Calculated properties

| Crystal | Case | Functional | Remark | Arrhenius E_a of the reaction from the adsorbed state at 250 °C [eV] | Base-10 logarithm of the Arrhenius A factor for reaction from the adsorbed precursor state in s⁻¹ at 250 °C | log10(k/s⁻¹) from the adsorbed state at 250 °C | log10 of the back-reaction rate constant in s⁻¹ at 250 °C | log10 of the reactive sticking coefficient at 250 °C |
|---|---|---|---|---|---|---|---|---|
| amorphous HfO2 with 6.7 OH per nm² | reaction O-H* + HfCl4 → O-HfCl3* + HCl at a full inhibitor layer of dichlorodimethylsilane (bound by SiMe2Cl2 + H* → SiC2H6Cl* + HCl; 3.3 per nm²), less one molecule per cell,, 1.19 nm² cell, gas at 10 Pa | transition-state theory on r2SCAN+rVV10 | not checked against measurements; one patch of a glass that a learned potential made; with estimated vibrations | 1.17 | 13.1 | 1.9 | 8.7 | -4.5 |